According to r2SCANh, ZrSnO4 in P2/c has a static dielectric constant of 17. According to r2SCAN+rVV10, with HSE06's ε∞, chromium(III) tantalate in I4_1md has a static dielectric constant of 26. Experimentally, CrTaO4 (P42/mnm) has a static permittivity of 9.7 (ceramic, at 4 GHz). According to r2SCAN meta-GGA, MgZr2O5 in Cmcm has a static dielectric constant of 13. According to r2SCAN meta-GGA, magnesium orthovanadate in Cmce has a static dielectric constant of 9. In the lab, it shows a static permittivity of 9.4 (ceramic, microwave frequency). According to r2SCAN meta-GGA, TiSnO4 in I4_1md has a static dielectric constant of 99. According to r2SCAN meta-GGA, yttrium zirconate in Fd-3m has a static dielectric constant of 40. According to r2SCANh, Mg2Si2AsP3 in C2 has a static dielectric constant of 10. According to r2SCAN+U, with PBEsol+U's ε∞, Ti2VO5 in C2/c has a static dielectric constant of 35. According to r2SCAN+U, with HSE06's ε∞, Li4Al3Cr3Sb2O16 in Cm has a static dielectric constant of 9. At the r2SCAN+rVV10 level, bismuth metasilicate in Cmc2_1 shows a static dielectric constant of 35. In experiments on it, the static permittivity is 30 (orthorhombic). At the HSE06 hybrid DFT level, Sr2Hf7O16 in R-3 shows a static dielectric constant of 17. According to r2SCAN meta-GGA, Mg5ZnO6 in C2/m has a static dielectric constant of 11. According to r2SCANh, Bi6MoO12 in P2_1 has a static dielectric constant of 32. At the r2SCANh level, titanite-type CaAlSiO4F shows a static dielectric constant of 9. According to r2SCANh, BaMg2Al2N4 in Cm has a static dielectric constant of 14. At the r2SCANh level, CaNb2O4 in Pbcm shows a static dielectric constant of 11.